Simulation summary

LAK ΔSCF on r2SCAN geometries gives the O atom (of those within 4 Å) whose 1s level changes most at interstitial H (charge -1) in amorphous phase of In-Ga-Zn-O with 1:3:6 cation stoichiometry (remark: not checked against measurements; a learned potential made the glass; some sites include a lasting rearrangement of the glass; most sites probably have a lower form) a 1-standard-deviation spread of the O 1s XPS chemical shift over 16 sites of 0.52 eV.
LAK ΔSCF on r2SCAN geometries predicts that a hydroxyl's O at an O vacancy holding two H (charge +2) in amorphous indium-gallium oxide (3:1 In:Ga) (remark: a learned potential made the glass; some sites include a lasting rearrangement of the glass) has a 1-standard-deviation spread of the O 1s XPS chemical shift over 4 sites of 0.49 eV.